{"compound": "[Au(HSO4)(OH)(H2O)2]⁺(aq)", "system": "square planar, singlet, ligand bound by 1 sulfuryl O, protonated at sulfuryl O; ligand, in any protonation state: sulfate", "method": "B3LYP-D4/C-PCM with no outer waters", "bond length from Au to the ligand's sulfuryl O [Å]": 1.993, "bond length from Au to hydroxide [Å]": 1.960, "shortest bond length from Au to water [Å]": 2.039, "longest bond length from Au to water [Å]": 2.064}